DFT results

Mn2CoNi (space group Pmmm)
functional: AM05
remark: doubtful: it includes the strain energy of another functional's geometry
formation energy: 0.0 eV per atom

CaMgCo2Al8 (space group Cmmm)
functional: WC
remark: doubtful: it includes the strain energy of another functional's geometry
formation energy: -0.3 eV per atom

Ba6SnSiO10 (space group I-42m)
functional: GGA-PBEsol
formation energy: -2.6 eV per atom

RuCo2PdSi8 (space group P2/m)
functional: GGA-PBEsol
formation energy: -0.5 eV per atom

GaIn2P3 (space group Cmcm)
functional: vdW-DF-C09
remark: doubtful: it includes the strain energy of another functional's geometry
formation energy: 0.1 eV per atom

CdZn3O4 (space group Pm)
functional: GGA-PBE
formation energy: -1.3 eV per atom

Pb2HfTiO6 (space group Pmm2)
functional: LAK
remark: doubtful: it includes the strain energy of another functional's geometry
formation energy: -2.8 eV per atom

InTiO3 (space group Pm-3m)
functional: MACE-MPA-0 (machine-learned potential)
formation energy: -2.2 eV per atom

HgCdSeTe (space group P3m1)
functional: GGA-PBEsol
formation energy: -0.3 eV per atom

CuAlCr2Te6 (space group R3)
functional: MACE-MPA-0 (machine-learned potential)
formation energy: -0.2 eV per atom

ZnTiPt2 (space group Fm-3m)
functional: GGA-PBE
formation energy: -0.7 eV per atom

Zn3In2GeO8 (space group Cm)
functional: GGA-PBE
remark: doubtful: it includes the strain energy of another functional's geometry
formation energy: -1.5 eV per atom

InGaZnO4 (space group R3m)
functional: DFT-LDA
formation energy: -2.0 eV per atom

LiLaHfZrO6 (space group I-4)
functional: GGA-PBE
formation energy: -3.2 eV per atom

LiInO2 (space group R-3m)
functional: DFT-LDA
remark: doubtful: it includes the strain energy of another functional's geometry
formation energy: -1.9 eV per atom

Mo6Co8Ni8Ge7 (space group Fm-3m)
functional: GGA-PBE
formation energy: -0.1 eV per atom

Rb5Au3 (space group P3m1)
functional: RPBE
formation energy: -0.1 eV per atom

KCrBi2O7 (space group C2)
functional: GGA-PBEsol
formation energy: -1.3 eV per atom

WMo7N8 (space group P-6m2)
functional: GGA-PBEsol
formation energy: -0.6 eV per atom

HfNbC2 (space group P4/mmm)
functional: revTPSS
formation energy: -0.9 eV per atom

TaReS2Se2 (space group P3m1)
functional: DFT-LDA
remark: doubtful: it includes the strain energy of another functional's geometry
formation energy: -0.7 eV per atom

Tl2InCrF6 (space group Fm-3m)
functional: PBE+U
formation energy: -2.4 eV per atom

Na2CoF4 (space group P2_1/c)
functional: PBE+U
formation energy: -2.7 eV per atom

α-quartz SiO2 (space group P3221)
functional: r²SCAN
remark: doubtful: it includes the strain energy of another functional's geometry
formation energy: -3.1 eV per atom
experimental value: formation enthalpy = -910.9 kJ/mol, or -3.147 eV/atom (low quartz (α-quartz), 298 K)

Ca2PF (space group R-3m)
functional: GGA-PBE
formation energy: -2.0 eV per atom

Ca2Zn5O7 (space group R3m)
functional: vdW-DF-cx
formation energy: -2.0 eV per atom

GaAlIn2N4 (space group Pmm2)
functional: PBE+D3(BJ)
formation energy: -0.2 eV per atom

H3AlSe3 (space group P2_12_12_1)
functional: DFT-LDA
remark: doubtful: it includes the strain energy of another functional's geometry
formation energy: -0.3 eV per atom

Ni3P (space group P6_3/mmc)
functional: revPBE
remark: doubtful: it includes the strain energy of another functional's geometry
formation energy: -0.2 eV per atom
experimental value: Ni3P (I-4): formation enthalpy = -50.2 kcal/mol, or -0.544 eV/atom (298 K)

InAlAsSb (space group R3m)
functional: WC
formation energy: -0.2 eV per atom

Li4AsH (space group I4_1/a)
functional: GGA-PBE
formation energy: -0.5 eV per atom

YCo4B (space group P6/mmm), spins ferromagnetic
functional: r²SCAN
remark: doubtful: it includes the strain energy of another functional's geometry
formation energy: -0.2 eV per atom